We ran r²SCAN on KNaLaNbO5 in P4/nmm and found that its density ρ is 4.47 g/cc, its ΔE vs. competing phases is -23 meV atom⁻¹ and its cohesive energy per atom is 5.87 eV/atom. We ran r²SCAN on RbAuS in Pmma and found that its density ρ is 5.70 g/cc, its ΔE vs. competing phases is 35 meV atom⁻¹ and its cohesive energy per atom is 3.22 eV/atom.